Computed values

Crystal, System, Theory, Remark, Result
"2-atom Ni cluster on Ru(0001), with a full layer of H in fcc hollows", "most stable isomer identified, with any surface reaction", r2SCAN+rVV10, "this method missed its lab check; it reacts with the surface, and a lower structure may well be missing", "−E_form per atom of the adsorbed cluster, relative to isolated adatoms (positive = stable) 0.65 eV; energy per atom above the bulk-metal reference 0.93 eV; average energy per atom needed to remove all atoms of the cluster from the surface to vacuum as free atoms 3.92 eV"
"Al_6 on low-temperature (α) cristobalite SiO2(101), 4.9 F·nm⁻²", "best structure from the search, no reaction with the substrate", r2SCAN+rVV10, this method missed its lab check; rests on an intact structure that is metastable against reacting with the surface, "−E_form per atom of the adsorbed cluster, relative to isolated adatoms (positive = stable) 1.91 eV; ΔE for detaching one adatom to infinite separation on the surface 2.98 eV; energy per atom above the bulk-metal reference 1.59 eV; average energy per atom needed to remove all atoms of the cluster from the surface to vacuum as free atoms 2.15 eV; energy to split into supported clusters of 4 and 2 atoms 4.08 eV; energy to split into supported clusters of 3 and 3 atoms 3.82 eV"
5-atom Mo cluster on the bare RuAl(110) surface, "best structure from the search, no reaction with the substrate", RPBE, the same calculation in r2SCAN+rVV10 missed its lab check, "−E_form per atom of the adsorbed cluster, relative to isolated adatoms (positive = stable) 0.44 eV; ΔE for detaching one adatom to infinite separation on the surface 0.73 eV; energy per atom above the bulk-metal reference 0.97 eV; average energy per atom needed to remove all atoms of the cluster from the surface to vacuum as free atoms 4.68 eV; energy to split into supported clusters of 3 and 2 atoms 1.23 eV"
2-atom tantalum cluster supported on the bare (10-10) surface of wurtzite ZnO, "most stable isomer identified, with any surface reaction", PBEsol, "the same calculation in r2SCAN+rVV10 missed its lab check; it reacts with the surface, and a lower structure may well be missing", "−E_form per atom of the adsorbed cluster, relative to isolated adatoms (positive = stable) 0.96 eV; energy per atom above the bulk-metal reference -0.57 eV; average energy per atom needed to remove all atoms of the cluster from the surface to vacuum as free atoms 9.50 eV"
4-atom Pt cluster on the bare MgO(100) surface, "best structure from the search, no reaction with the substrate", r2SCAN+rVV10, this method missed its lab check, "−E_form per atom of the adsorbed cluster, relative to isolated adatoms (positive = stable) 1.23 eV; ΔE for detaching one adatom to infinite separation on the surface 1.92 eV; energy per atom above the bulk-metal reference 2.16 eV; average energy per atom needed to remove all atoms of the cluster from the surface to vacuum as free atoms 3.94 eV; energy to split into supported clusters of 2 and 2 atoms 3.22 eV"
2-atom Cu cluster on the bare TiC(100) surface, "best structure from the search, no reaction with the substrate", r2SCAN+rVV10, this method missed its lab check, "−E_form per atom of the adsorbed cluster, relative to isolated adatoms (positive = stable) 0.38 eV; ΔE for detaching one adatom to infinite separation on the surface 0.76 eV; energy per atom above the bulk-metal reference 1.14 eV; average energy per atom needed to remove all atoms of the cluster from the surface to vacuum as free atoms 3.00 eV"
"a 5-atom Ti cluster on bare Si(100), with buckled dimers (p(2×2))", "lowest form found, unreacted with the surface", PBEsol, "the same calculation in r2SCAN+rVV10 missed its lab check; an atom lies within the surface; a larger cell may hold a lower, longer shape; rests on an intact structure that is metastable against reacting with the surface; the flat form isn't level", "−E_form per atom of the adsorbed cluster, relative to isolated adatoms (positive = stable) -0.13 eV; energy per atom above the bulk-metal reference -0.03 eV; average energy per atom needed to remove all atoms of the cluster from the surface to vacuum as free atoms 5.85 eV; energy to split into supported clusters of 3 and 2 atoms 1.01 eV"
5-atom Sb cluster on the bare GaN(10-10) surface, "best structure from the search, no reaction with the substrate", rev-vdW-DF2, "the same calculation in r2SCAN+rVV10 missed its lab check; a larger cell may hold a lower, longer shape", "−E_form per atom of the adsorbed cluster, relative to isolated adatoms (positive = stable) 1.02 eV; ΔE for detaching one adatom to infinite separation on the surface 1.13 eV; average energy per atom needed to remove all atoms of the cluster from the surface to vacuum as free atoms 3.46 eV; energy to split into supported clusters of 3 and 2 atoms 1.48 eV"
Mn4 cluster adsorbed on the clean (-111) surface of monoclinic HfO2, "best structure from the search, no reaction with the substrate", r2SCAN+rVV10, this method missed its lab check; rests on an intact structure that is metastable against reacting with the surface, "−E_form per atom of the adsorbed cluster, relative to isolated adatoms (positive = stable) 0.57 eV; ΔE for detaching one adatom to infinite separation on the surface 1.03 eV"
a 6-atom Au cluster on Mo(110), "lowest form found, unreacted with the surface", PBEsol, the same calculation in r2SCAN+rVV10 missed its lab check, "−E_form per atom of the adsorbed cluster, relative to isolated adatoms (positive = stable) 0.13 eV; ΔE for detaching one adatom to infinite separation on the surface 0.23 eV; energy per atom above the bulk-metal reference -0.47 eV; average energy per atom needed to remove all atoms of the cluster from the surface to vacuum as free atoms 4.21 eV; energy to split into supported clusters of 3 and 3 atoms 0.32 eV"
Fe_6 cluster on 1L-WSe2, "best structure from the search, no reaction with the substrate", rev-vdW-DF2, the same calculation in r2SCAN+rVV10 missed its lab check; a much lower form may have been missed, "−E_form per atom of the adsorbed cluster, relative to isolated adatoms (positive = stable) 1.41 eV; ΔE for detaching one adatom to infinite separation on the surface 2.20 eV; energy per atom above the bulk-metal reference 2.08 eV; average energy per atom needed to remove all atoms of the cluster from the surface to vacuum as free atoms 2.95 eV; energy to split into supported clusters of 3 and 3 atoms 3.23 eV"
5-atom Cu cluster on β-Si3N4(0001) with 6.0 Si-H and 6.0 NH per nm², "best structure from the search, no reaction with the substrate", r2SCAN+rVV10, this method missed its lab check; rests on an intact structure that is metastable against reacting with the surface, "−E_form per atom of the adsorbed cluster, relative to isolated adatoms (positive = stable) 1.37 eV; ΔE for detaching one adatom to infinite separation on the surface 1.77 eV; energy per atom above the bulk-metal reference 1.87 eV; average energy per atom needed to remove all atoms of the cluster from the surface to vacuum as free atoms 2.26 eV; energy to split into supported clusters of 3 and 2 atoms 1.63 eV"